{"formula": "vulcanite CuTe", "sg": "Pmmn", "case": "sheet, 4 layers", "xc": "r2SCAN", "D(E) averaged from about 0.2 eV below to about 0.2 eV above EF [states/eV per atom]": 0.365}
{"formula": "CuAu2Pt3", "sg": "C2/m", "case": "(1 0 0) facet, film thickness 8.6 Å", "xc": "BLYP", "remark": "doubtful", "D(E) averaged from about 0.2 eV below to about 0.2 eV above EF [states/eV per atom]": 0.656}
{"formula": "NiPdSi2", "sg": "Pmc2_1", "case": "(0 1 0) facet, film thickness 17.5 Å", "xc": "PBE", "D(E) averaged from about 0.2 eV below to about 0.2 eV above EF [states/eV per atom]": 0.413}
{"formula": "MoWN", "sg": "R3m", "xc": "PBEsol", "D(E) averaged from about 0.2 eV below to about 0.2 eV above EF [states/eV per atom]": 0.544, "mean magnitude of the group velocity on the Fermi surface [10⁵ m/s]": 4.070}
{"formula": "ordered TaW0.5Mo0.5Si4", "sg": "Cmm2", "case": "(0 1 0) facet, film thickness 12.0 Å", "xc": "r2SCAN", "D(E) averaged from about 0.2 eV below to about 0.2 eV above EF [states/eV per atom]": 0.397}
{"formula": "GaYMg", "sg": "P-62m", "case": "(10-10) facet, film thickness 6.2 Å", "xc": "LDA", "D(E) averaged from about 0.2 eV below to about 0.2 eV above EF [states/eV per atom]": 1.049}
{"formula": "HfZr2N3", "sg": "I4/mmm", "xc": "PBEsol", "D(E) averaged from about 0.2 eV below to about 0.2 eV above EF [states/eV per atom]": 0.308, "isotropic shear modulus μ (Hill approximation) [GPa]": 164.7, "Hill-averaged Young's modulus [GPa]": 412.1, "stiffness matrix element C11 [GPa]": 486.1, "stiffness matrix element C12 [GPa]": 226.5, "stiffness matrix element C13 [GPa]": 111.8}
{"formula": "AuIn2", "sg": "Fm-3m", "case": "(110) surface, 9.2 Å film", "xc": "PBE", "remark": "doubtful", "D(E) averaged from about 0.2 eV below to about 0.2 eV above EF [states/eV per atom]": 0.389}
{"formula": "Nb", "sg": "Im-3m", "case": "(111) surface, 6.6 Å film", "xc": "PBEsol", "D(E) averaged from about 0.2 eV below to about 0.2 eV above EF [states/eV per atom]": 0.990}
{"formula": "ordered In0.5Al0.5As", "sg": "P-3m1", "case": "(10-10) facet, film thickness 6.7 Å", "xc": "PBEsol+D3(BJ)", "remark": "doubtful", "D(E) averaged from about 0.2 eV below to about 0.2 eV above EF [states/eV per atom]": 0.406}
{"formula": "molybdenum mononitride", "sg": "P6_3/mmc", "case": "(11-20) facet, film thickness 5.7 Å", "xc": "LDA", "D(E) averaged from about 0.2 eV below to about 0.2 eV above EF [states/eV per atom]": 0.571}
{"formula": "titanium(IV) sulfide", "sg": "P-3m1", "xc": "r2SCAN", "D(E) averaged from about 0.2 eV below to about 0.2 eV above EF [states/eV per atom]": 0.100}
{"formula": "TiGeSi", "sg": "Fdd2", "case": "(1 1 0) facet, film thickness 8.5 Å", "xc": "PBEsol", "D(E) averaged from about 0.2 eV below to about 0.2 eV above EF [states/eV per atom]": 0.513}
{"formula": "WAlN2", "sg": "P3m1", "case": "(11-20) surface, 4.5 Å film", "xc": "rSCAN", "D(E) averaged from about 0.2 eV below to about 0.2 eV above EF [states/eV per atom]": 0.221}
{"formula": "In8CuAu", "sg": "C222", "case": "(0 1 0) facet, film thickness 6.1 Å", "xc": "AM05", "remark": "doubtful", "D(E) averaged from about 0.2 eV below to about 0.2 eV above EF [states/eV per atom]": 0.487}
{"formula": "ordered TaAs0.5P0.5", "sg": "P-6m2", "xc": "r2SCAN+SOC", "D(E) averaged from about 0.2 eV below to about 0.2 eV above EF [states/eV per atom]": 0.128}
{"formula": "rutile vanadium dioxide", "sg": "P4_2/mnm", "case": "(0 0 1) facet, film thickness 4.2 Å", "xc": "PBEsol", "D(E) averaged from about 0.2 eV below to about 0.2 eV above EF [states/eV per atom]": 0.361, "spin polarization near EF [%]": 97.62, "largest atomic spin magnetic moment [μB]": 0.760}
{"formula": "AuSbTe2", "sg": "R3m", "xc": "PBE", "D(E) averaged from about 0.2 eV below to about 0.2 eV above EF [states/eV per atom]": 0.598, "mean magnitude of the group velocity on the Fermi surface [10⁵ m/s]": 8.058}
{"formula": "PtCoFe2", "sg": "Cmcm", "case": "(0 0 1) facet, film thickness 4.1 Å", "xc": "PBEsol", "D(E) averaged from about 0.2 eV below to about 0.2 eV above EF [states/eV per atom]": 0.838, "spin polarization near EF [%]": -53.24, "largest atomic spin magnetic moment [μB]": 2.998}
{"formula": "ordered W0.8Mo0.2", "sg": "R-3m", "case": "(0001) facet, film thickness 4.6 Å", "xc": "PBE", "remark": "doubtful", "D(E) averaged from about 0.2 eV below to about 0.2 eV above EF [states/eV per atom]": 0.714}
{"formula": "Sn2Cr", "sg": "P6_422", "xc": "PBEsol", "D(E) averaged from about 0.2 eV below to about 0.2 eV above EF [states/eV per atom]": 0.701, "spin polarization near EF [%]": 10.11, "largest atomic spin magnetic moment [μB]": 2.736}
{"formula": "mitrofanovite Pt3Te4", "case": "(10-11) facet, film thickness 3.4 Å", "xc": "PBE", "D(E) averaged from about 0.2 eV below to about 0.2 eV above EF [states/eV per atom]": 0.288}
{"formula": "IrCo2", "sg": "C2/c", "case": "(001) surface, 4.2 Å film", "xc": "PBE", "D(E) averaged from about 0.2 eV below to about 0.2 eV above EF [states/eV per atom]": 1.199, "spin polarization near EF [%]": -3.76, "largest atomic spin magnetic moment [μB]": 1.877}
{"formula": "Ni2PtCo2", "sg": "R3m", "case": "(11-20) facet, film thickness 7.7 Å", "xc": "PBE", "D(E) averaged from about 0.2 eV below to about 0.2 eV above EF [states/eV per atom]": 1.310, "spin polarization near EF [%]": -72.97, "largest atomic spin magnetic moment [μB]": 1.968}
{"formula": "Al5Ag", "sg": "C2/m", "case": "(1 0 0) facet, film thickness 7.0 Å", "xc": "PBEsol", "D(E) averaged from about 0.2 eV below to about 0.2 eV above EF [states/eV per atom]": 0.494}
{"formula": "CrTiHfN3", "sg": "Imm2", "case": "(010) surface, 6.5 Å film", "xc": "r2SCAN", "D(E) averaged from about 0.2 eV below to about 0.2 eV above EF [states/eV per atom]": 0.267, "spin polarization near EF [%]": -28.79, "largest atomic spin magnetic moment [μB]": 3.358}
{"formula": "silver indium telluride", "sg": "R3m", "xc": "PBEsol", "D(E) averaged from about 0.2 eV below to about 0.2 eV above EF [states/eV per atom]": 0.480, "mean magnitude of the group velocity on the Fermi surface [10⁵ m/s]": 6.235}
{"formula": "bcc iron", "case": "(1 1 1) facet, film thickness 5.7 Å", "xc": "PBE", "D(E) averaged from about 0.2 eV below to about 0.2 eV above EF [states/eV per atom]": 1.220, "spin polarization near EF [%]": -47.17, "largest atomic spin magnetic moment [μB]": 2.853}
{"formula": "WCoP", "sg": "Pnma", "case": "(0 1 0) facet, film thickness 5.6 Å", "xc": "PBE", "D(E) averaged from about 0.2 eV below to about 0.2 eV above EF [states/eV per atom]": 0.927}
{"formula": "InP", "case": "(110) film, about 10 Å thick", "xc": "WC", "D(E) averaged from about 0.2 eV below to about 0.2 eV above EF [states/eV per atom]": 0.520}
{"formula": "FeB-type zirconium monosilicide", "case": "(0 1 0) facet, film thickness 3.8 Å", "xc": "PBE", "D(E) averaged from about 0.2 eV below to about 0.2 eV above EF [states/eV per atom]": 0.618}
{"formula": "SnPdAg2", "sg": "P2_1/m", "case": "(0 1 0) facet, film thickness 4.7 Å", "xc": "PBEsol", "remark": "doubtful", "D(E) averaged from about 0.2 eV below to about 0.2 eV above EF [states/eV per atom]": 0.416}